First-principles data

Calculations on tetragonal Ac4Se3SBr4 (#121) with DFT (r2SCAN) yield a density of 6.107 g/cm³, a mean distance to the nearest neighbour of 3.137 Å, a lattice constant a of 7.395 Å, a lattice constant c of 14.88 Å, a mean distance from S to its 4 nearest neighbours of 3.002 Å and a mean distance from Se to its 4 nearest neighbours of 3.067 Å.
With DFT (r2SCAN), we obtain for monoclinic Cu3In2ScO6 (#12) a density of 5.798 g/cm³, a mean distance to the nearest neighbour of 1.910 Å, a lattice constant a of 5.684 Å, a lattice constant b of 9.847 Å, a lattice constant c of 6.047 Å and a β of the conventional cell of 108.2 °.
Calculations on tetragonal RhCu4Al5 (#123) with DFT (r2SCAN) yield a density of 6.274 g/cm³, a mean distance to the nearest neighbour of 2.554 Å, a lattice constant a of 2.959 Å, a lattice constant c of 14.88 Å and a mean distance from the Cu site to its 8 nearest neighbours of 2.569 Å.
Calculations on hexagonal Zr3Pb (#194) with DFT (r2SCAN) yield a density of 8.728 g/cm³, a mean distance to the nearest neighbour of 3.173 Å, a lattice constant a of 6.356 Å, a lattice constant c of 5.229 Å and a mean distance from the Pb site to its 12 nearest neighbours of 3.187 Å.
With DFT (r2SCAN), we obtain for triclinic AgCuCdGeSe3S (#1) a density of 5.462 g/cm³, a mean distance to the nearest neighbour of 2.382 Å, a lattice constant a of 5.800 Å, a lattice constant b of 5.830 Å, a lattice constant c of 6.930 Å and a mean distance from Se to its 4 nearest neighbours of 2.531 Å.
Calculations on monoclinic CsAuZnTeSe (#12) with hybrid DFT (HSE06) yield a density of 5.998 g/cm³, a mean distance to the nearest neighbour of 2.760 Å, a lattice constant a of 14.49 Å, a lattice constant b of 6.588 Å, a lattice constant c of 7.007 Å and a β of the conventional cell of 94.96 °.
With hybrid DFT (HSE06), we obtain for KAg3ZrSe4 (P-43m) (+1.6% uniaxial strain along [110]) a density of 4.600 g/cm³, a mean distance to the nearest neighbour of 2.662 Å, a shortest distance from Se to its first shell of neighbours of 2.527 Å, a longest distance from Se to its first shell of neighbours of 3.136 Å and a mean transverse strain of -0.724 %.
Calculations on trigonal tungsten sulfoselenide (#164) (m/n superlattice, m = 4, n = 4) with r²SCAN+D3(BJ) yield a density of 8.502 g/cm³, a mean distance to the nearest neighbour of 2.467 Å, a lattice constant a of 3.229 Å, a lattice constant c of 25.51 Å, a mean distance from Se to its 3 nearest neighbours of 2.516 Å and a mean distance from S to its 3 nearest neighbours of 2.418 Å.
Calculations on trigonal Sn3Se4Te2 (#164) with r²SCAN+D3(BJ) yield a density of 6.053 g/cm³, a mean distance to the nearest neighbour of 2.777 Å, a lattice constant a of 3.918 Å, a lattice constant c of 19.13 Å and a mean distance from the Sn site to its 6 nearest neighbours of 2.795 Å.
Calculations on rhombohedral Bi3AsSe3Te3 (#160) with r²SCAN+D3(BJ) yield a density of 7.292 g/cm³, a mean distance to the nearest neighbour of 2.928 Å, a lattice constant a of 4.180 Å, a lattice constant c of 59.67 Å and a mean distance from the As site to its 6 nearest neighbours of 2.936 Å.
With DFT (r2SCAN), we obtain for monoclinic Ba2AgAuSb2 (#7) a density of 7.187 g/cm³, a mean distance to the nearest neighbour of 3.050 Å, a lattice constant a of 6.760 Å, a lattice constant b of 6.760 Å, a lattice constant c of 8.982 Å and a β of the conventional cell of 112.1 °.
Calculations on orthorhombic Mo3CuAl2 (#38) with DFT-PBEsol yield a density of 7.768 g/cm³, a mean distance to the nearest neighbour of 2.632 Å, a lattice constant a of 3.275 Å, a lattice constant b of 4.126 Å, a lattice constant c of 12.82 Å and a mean distance from the Mo site to its first shell of neighbours of 2.779 Å.
Calculations on monoclinic Rh2SbAsSe2 (#4) with hybrid DFT (HSE06) yield a density of 8.353 g/cm³, a mean distance to the nearest neighbour of 2.490 Å, a lattice constant a of 6.060 Å, a lattice constant b of 6.061 Å, a lattice constant c of 6.068 Å and a β of the conventional cell of 91.09 °.
With DFT (r2SCAN), we obtain for trigonal Be6Te5O (#157) a density of 5.087 g/cm³, a mean distance to the nearest neighbour of 2.109 Å, a lattice constant a of 6.570 Å, a lattice constant c of 6.182 Å, a mean distance from O to its 4 nearest neighbours of 1.734 Å and a mean distance from Te to its 4 nearest neighbours of 2.475 Å.
Calculations on trigonal Cs2AgIrCl6 (#164) with DFT (r2SCAN) yield a density of 4.324 g/cm³, a mean distance to the nearest neighbour of 2.660 Å, a lattice constant a of 7.220 Å, a lattice constant c of 6.624 Å and a mean distance from the Ag site to its 6 nearest neighbours of 2.743 Å.
With DFT (r2SCAN), we obtain for Tl2MgF4 (I4/mmm) a density of 7.402 g/cm³, a mean distance to the nearest neighbour of 2.228 Å, a lattice constant a of 4.000 Å, a lattice constant c of 14.27 Å and a mean distance from the Mg site to its 6 nearest neighbours of 1.992 Å. As measured, it has a = 4.007, c = 14.22 Å (K2NiF4 type).
With DFT (r2SCAN), we obtain for Mg3CdO4 (Pmmm) a density of 4.976 g/cm³, a mean distance to the nearest neighbour of 2.119 Å, a lattice constant a of 3.057 Å, a lattice constant b of 4.385 Å, a lattice constant c of 6.208 Å and a mean distance from the Cd site to its 6 nearest neighbours of 2.267 Å.
With DFT (r2SCAN), we obtain for monoclinic Al2SSe2 (#12) a density of 3.971 g/cm³, a mean distance to the nearest neighbour of 2.422 Å, a lattice constant a of 6.225 Å, a lattice constant b of 11.02 Å, a lattice constant c of 6.240 Å and a β of the conventional cell of 107.7 °.
With DFT-PBEsol, we obtain for rhombohedral Y2TeH4 (#166) a density of 5.530 g/cm³, a mean distance to the nearest neighbour of 2.326 Å, a lattice constant a of 3.796 Å, a lattice constant c of 22.34 Å and a mean distance from the Y site to its 7 nearest neighbours of 2.273 Å.
Calculations on triclinic ordered Sn0.2Ge0.7Si0.1 (#1) with DFT (r2SCAN) yield a density of 5.197 g/cm³, a mean distance to the nearest neighbour of 2.473 Å, a lattice constant a of 5.837 Å, a lattice constant b of 7.130 Å, a lattice constant c of 7.132 Å and a mean distance from Ge to its 4 nearest neighbours of 2.504 Å.
With DFT (r2SCAN), we obtain for hexagonal LuHfN (#187) a density of 12.25 g/cm³, a mean distance to the nearest neighbour of 2.451 Å, a lattice constant a of 3.245 Å, a lattice constant c of 10.93 Å and a mean distance from the Lu site to its 3 nearest neighbours of 2.287 Å.
With DFT-PBEsol, we obtain for triclinic AgZn3InSe5 (#1) a density of 5.584 g/cm³, a mean distance to the nearest neighbour of 2.463 Å, a lattice constant a of 6.706 Å, a lattice constant b of 7.064 Å, a lattice constant c of 10.80 Å and a mean distance from the Se site to its 4 nearest neighbours of 2.508 Å.
Calculations on tetragonal Mg2ScZrAu2Cu2 (#115) with DFT (r2SCAN) yield a density of 8.442 g/cm³, a mean distance to the nearest neighbour of 2.815 Å, a lattice constant a of 4.635 Å, a lattice constant c of 6.464 Å and a mean distance from the Cu site to its 8 nearest neighbours of 2.825 Å.
With DFT (r2SCAN), we obtain for tetragonal Ti2Mo2Cu (#139) a density of 7.696 g/cm³, a mean distance to the nearest neighbour of 2.678 Å, a lattice constant a of 3.137 Å, a lattice constant c of 15.40 Å and a mean distance from the Cu site to its 8 nearest neighbours of 2.677 Å.
Calculations on orthorhombic ScTa5 (#65) with DFT (r2SCAN) yield a density of 14.04 g/cm³, a mean distance to the nearest neighbour of 2.847 Å, a lattice constant a of 4.756 Å, a lattice constant b of 9.867 Å, a lattice constant c of 4.786 Å and a mean distance from the Ta site to its first shell of neighbours of 3.031 Å.
With DFT-PBEsol, we obtain for tetragonal SnAlSe (#129) a density of 5.369 g/cm³, a mean distance to the nearest neighbour of 2.919 Å, a lattice constant a of 4.127 Å, a lattice constant c of 8.158 Å and a mean distance from the Sn site to its 9 nearest neighbours of 3.088 Å.
With DFT (r2SCAN), we obtain for monoclinic MgCdHgZnO4 (#8) a density of 6.879 g/cm³, a mean distance to the nearest neighbour of 2.025 Å, a lattice constant a of 11.20 Å, a lattice constant b of 3.357 Å, a lattice constant c of 6.072 Å and a β of the conventional cell of 99.27 °.
With hybrid DFT (HSE06), we obtain for cubic ordered Hg0.25Mg0.75Se (#215) a density of 4.516 g/cm³, a mean distance to the nearest neighbour of 2.590 Å, a lattice constant a of 6.007 Å and a mean distance from the Mg site to its 4 nearest neighbours of 2.578 Å.
Calculations on orthorhombic silicon carbide (#38) with DFT-PBEsol yield a density of 3.129 g/cm³, a mean distance to the nearest neighbour of 1.827 Å, a lattice constant a of 2.907 Å, a lattice constant b of 6.468 Å, a lattice constant c of 9.054 Å and a mean distance from the C site to its 4 nearest neighbours of 1.822 Å. Measurements on SiC (4H, P63mc) find a density of 3.21 g/cm³.
With DFT-PBEsol, we obtain for Ge2Sn2S3Se (R3m) a density of 5.241 g/cm³, a mean distance to the nearest neighbour of 2.703 Å, a lattice constant a of 3.936 Å, a lattice constant c of 39.53 Å and a mean distance from the Ge site to its 6 nearest neighbours of 2.739 Å.
Calculations on tetragonal Ti3WRu2 (#123) with DFT (r2SCAN) yield a density of 9.836 g/cm³, a mean distance to the nearest neighbour of 2.674 Å, a lattice constant a of 3.080 Å, a lattice constant c of 9.427 Å and a mean distance from the Ru site to its 14 nearest neighbours of 2.848 Å.
Calculations on tetragonal Hf2MoNi (#123) with DFT (r2SCAN) yield a density of 12.48 g/cm³, a mean distance to the nearest neighbour of 2.803 Å, a lattice constant a of 3.271 Å, a lattice constant c of 6.362 Å and a mean distance from the Ni site to its 14 nearest neighbours of 2.988 Å.